r²SCAN gives Mg2Zn3Ga [P63/mmc] a net magnetization of 0.00 μB per atom.
HSE gives the barium magnesium indium arsenide Ba2MgIn2As4 [C222] an enthalpy of formation of -0.81 eV atom⁻¹.
r²SCAN predicts that La2O(IO3)(IO4) [Pca21] has an ion-clamped dielectric constant of 4.27.
r2SCAN+rVV10, from the optical spectrum predicts that RaZnSbP [P4/nmm] has an intraband plasma frequency of 4.57 eV.